Computed values

Ru3Co (P-6m2, no. 187) by r2SCAN -> ΔE_f 0.11 eV per atom
V4O7F5 (P1, no. 1) by r2SCAN+U -> single-crystal elastic constant C11 79.8 GPa, single-crystal elastic constant C12 15.9 GPa, single-crystal elastic constant C13 -10.2 GPa, single-crystal elastic constant C22 131 GPa, single-crystal elastic constant C23 27.3 GPa, single-crystal elastic constant C33 79.4 GPa
Ni2DyB2 (C2/c, no. 15) by r2SCAN -> EFG tensor eigenvalue V_zz for Ni -2.49 ×10²¹ V/m², EFG asymmetry (Ni) 0.81, absolute value of the nuclear quadrupole coupling constant of nickel 9.76 MHz, maximum nickel nuclear quadrupole resonance (NQR) frequency 5.39 MHz, EFG tensor eigenvalue V_zz for B 0.83 ×10²¹ V/m², EFG asymmetry (B) 0.58
C5H6N2O2S (P-1, no. 2) by r2SCAN+rVV10 -> bulk modulus K 15 GPa
Zr4SbN2S (P-6m2, no. 187) by r2SCAN -> nearest-neighbour Zr–N distance 2.30 Å, nearest-neighbour Zr–S distance 2.69 Å, nearest-neighbour Zr–Sb distance 2.96 Å
Al3Zn3Ta2 (Pmmm, no. 47) by r2SCAN -> colour parameter L* 74, color coordinate a* -1, b* -1, CIE 1976 a,b chroma 1
CH3O7PrS (P43, no. 78) by r2SCAN+rVV10 -> average QTAIM charge of Pr 2.40 e, average QTAIM charge of H 0.46 e, average QTAIM charge of C 1.69 e, average QTAIM charge of S 4.11 e, average QTAIM charge of O -1.37 e
Sn3Y2 (P4/m, no. 83) by r2SCAN -> Fermi-level density of states 0.39 per eV per atom
NpRb3S4 (P2/c, no. 13) by r2SCAN+rVV10 shifted to the HSE06 gap -> RI at 589 nm (along c) 1.38, RI at 589 nm (along b) 2.70, RI (589 nm, ⊥ bc plane) 2.63
Al3Cu2Ni (P4/mmm, no. 123) by r2SCAN -> absolute value of the nuclear quadrupole coupling constant of copper 3.03 MHz, maximum copper nuclear quadrupole resonance (NQR) frequency 1.52 MHz
KGaBiH (P3m1) by r2SCAN+rVV10 shifted to the HSE06 gap -> static index of refraction (electronic only) 3.47, high-frequency dielectric constant 12.1, n(589 nm) 3.23, long-wavelength refractive-index anisotropy 1.442, birefringence at 589 nm 0.829, direct optical absorption onset E_onset at 1 μm⁻¹ 0.46 eV
Ca2Cu7Al12 (P-3) by r2SCAN -> atomic volume 16.2 Å^3/atom